Calculated properties

AuSn in P2_1/m | PET-OMat-S (machine-learned potential) | formation energy -0.19 eV per atom [measured: AuSn (hexagonal, P63/mmc): formation enthalpy = -30.5 kJ/mol (298 K)]
NaRuF6 in P312 | LDA | formation energy -2.23 eV per atom
Sr4Sb3AsH4 in Cm | r²SCAN | formation energy -0.73 eV per atom
InGa2Al2As5 in Imm2 | rSCAN (remark: doubtful: it includes the strain energy of another functional's geometry) | formation energy -0.51 eV per atom
HfPtSi in Pnma | LDA | formation energy -1.16 eV per atom
PtH2Br2 in Cmmm | r2SCAN+D3(BJ) | formation energy -0.03 eV per atom
Sc2NiZn3 in R-3m | LDA | formation energy -0.42 eV per atom
Bi2Ge2O7 in C2/m | PBEsol | formation energy -1.52 eV per atom
Rb5H4Cl in Immm | PBEsol | formation energy -0.54 eV per atom
RbPtO6I in P312 | r²SCAN | formation energy -0.80 eV per atom
In3AsS2 in Immm | HSE06 | formation energy -0.40 eV per atom
W2VC2Si in Amm2 | PBEsol | formation energy -0.14 eV per atom
Co3Pt6Cu2Ni in C2/m | MACE-MPA-0 (machine-learned potential) | formation energy -0.07 eV per atom
CsLiMgO2 in C2/m | r2SCAN+D3(BJ)-ATM (remark: doubtful: it includes the strain energy of another functional's geometry) | formation energy -2.12 eV per atom
CaSn2Sb in P4/mmm | MS-B86bl | formation energy -0.43 eV per atom
CaTlSeI in R3m | rVV10 | formation energy -1.42 eV per atom